[DD-PBE0 on HSE06 geometries] sapphire (Al2O3), Ni_{Al}, charge 0, spin 1/2, about C1 symmetry, nucleus: Ni with 6 O at 1.87 to 2.01 Å, part of the defect and with the most spin (remark: not checked against measurements): C_Q(⁶¹Ni) = 60.3 MHz
[r2SCAN on r2SCAN+rVV10 geometries] free-standing (101) slab of tetragonal (P42/nmc) Hf0.5Zr0.5O2 with 5 cation layers, 3.6 x 3.6 x 5.2 Å reference cell for hkl, interleaved Hf and Zr planes, top and bottom surfaces each with 4 H2O adsorbed per 45 Å² cell (remark: the same calculation in r2SCAN+rVV10 missed its lab check; the bare film is only metastable; it may have no barrier to the lower form; only metastable): integral adsorption energy per H2O, starting from the uncovered film (negative for exothermic uptake) = -1.124 eV